Computed values

| crystal | space group | method | remark | result |
|---|---|---|---|---|
| PbSnMg2PAs3 | P1 | r²SCAN | - | orientationally averaged effective hole mass (harmonic average) 0.182 m₀; highest Gamma-point phonon wavenumber of the calculated cell 337.6 cm-1; energy relative to the composition-weighted average of Mg2Sn2PAs3 and Mg2Pb2PAs3 in their C2 forms -0.085 meV atom⁻¹ |
| RbCrSe2 (rubidium chromium selenide) | R3m | PBEsol | without LO-TO splitting | highest phonon wavenumber at q = 0 (without LO–TO splitting) 258 cm-1 |
| CsKBi2O4 (cesium potassium bismuth oxide) | C2 | SevenNet-0 (machine-learned potential) | - | average volume per atom 24 A^3/atom |
| LuY2F3Br6 | C2/m | M06-SX | - | calculated band-gap energy 5.3 eV |